Simulation summary

vdW-DF-cx predicts that triclinic SbAsP₂Se₆ (P1) has a volume of 24.6 Å³/atom. r2SCAN+U predicts that hexagonal KCrI₂F₂ (P-62m) has an energy of formation of -1.98 eV/atom. DFT-PBE predicts that Li3Pd (Fm-3m) has a density of 3.59 g/cm³, an energy above competing phases of -1 meV/atom, a cohesive energy of 2.44 eV/atom and a states at Fermi level of 0.27 per eV per atom. DFT (r2SCAN) gives Ac2CuNiO6 (Fm-3m) a net moment of 0.10 μB/atom. PBE+U gives triclinic chromium oxide Cr₃O₈ (P-1) a density of 2.64 g/cm³. DFT (r2SCAN) predicts that monoclinic sodium iron sulfide NaFe₂S₃ (P2₁/m) has a net moment of 0.00 μB/atom. DFT (r2SCAN) predicts that tetragonal Zr₂Cr₃Si₃H (P4/nmm) has a density of 5.51 g/cm³, a cohesive energy of 4.74 eV/atom and a states at Fermi level of 0.33 per eV per atom. DFT (r2SCAN) gives tetragonal yttrium zinc antimonide YZnSb₂ (P4/nmm) (no spin) a density of 6.71 g/cm³, a cohesive energy of 3.24 eV/atom and a states at Fermi level of 0.425 per eV per atom. r2SCAN+rVV10 gives orthorhombic rubidium lithium gold sulfide RbLiAu₂S₂ (Cmme) a net moment of 0.00 μB/atom. r2SCAN+rVV10 gives rhombohedral Eu₃Bi₂Te₂S₄ (R-3m) an energy of formation of -1.50 eV/atom. DFT-PBE predicts that rhombohedral sodium bismuth sulfide Na₃BiS₃ (R3c) has a computed least direct gap of 2.67 eV. the Bethe-Salpeter equation (on r2SCAN's bands) predicts that RaWO4 (I41/a) (gap: HSE06) has a binding energy of the lowest singlet exciton by the Bethe-Salpeter equation of 2.275 eV, a height of the first bright exciton above the lowest singlet of 375 meV, a total oscillator strength of the first bright exciton of 0.44 per nm³ and a height of the lowest singlet exciton above the lowest triplet of 337.8 meV. DFT-PBEsol predicts that SrCoSi2O6 (C2/c) has a largest atomic moment of 2.50 μB, a magnetisation of 0.00 T and a lead of parallel spins over the best other order of -4 meV per magnetic atom. DFT-PBEsol gives monoclinic Zn₂P₂S₆ (C2/m) a net moment of 0.00 μB/atom. DFT (r2SCAN) predicts that tetragonal MnHg intermetallic (P4/mmm) has a largest atomic moment of 4.25 μB, a magnetisation of 0.00 T, a size of the spin polarisation at Fermi level of 0.0 % and a lead of parallel spins over the best other order of -56 meV per magnetic atom. Measurements on MnHg (Pm-3m) find an ordered moment of 3.9 μB (for Mn, neutron diffraction). DFT (r2SCAN) predicts that La2VReO6 (P21/c) has a computed least direct gap of 0.48 eV.